With r2SCAN+D4, we obtain for CdCl2 (cadmium dichloride) [R-3m, No. 166] (remark: doubtful) a hole mass (harmonic mean over directions) of 1.335 m_e. Calculations on Ge2Sb4SeTe7 [Cm, No. 8] with rev-vdW-DF2 (remark: doubtful: the gap is so narrow that the bands may be inverted) yield a hole mass (harmonic mean over directions) of 0.203 m_e. Calculations on Mg6AlB3S12 [Pm] with DFT-PBE (remark: doubtful) yield a hole mass (harmonic mean over directions) of 1.118 m_e. Calculations on a freestanding sheet of As4Se3S3 with revTPSS yield a hole mass (harmonic mean over directions) of 0.513 m_e. Calculations on Ge4SSeTe2 [P21/m] with rev-vdW-DF2 yield a hole mass (harmonic mean over directions) of 0.144 m_e. With DFT (LDA), we obtain for GeSeS [Ima2, No. 46] (remark: doubtful) a hole mass (harmonic mean over directions) of 1.702 m_e. With DFT-PBEsol, we obtain for Al3InGa2As6 [P1, No. 1] a hole mass (harmonic mean over directions) of 0.149 m_e and an energy of mixing from In2GaAs3 and Al2GaAs3 in the Cc structure of 3.841 meV/atom. Calculations on a freestanding sheet of PbSnS2 [P21/m, No. 11] (3 layers) with DFT (LDA) yield a hole mass (harmonic mean over directions) of 0.453 m_e.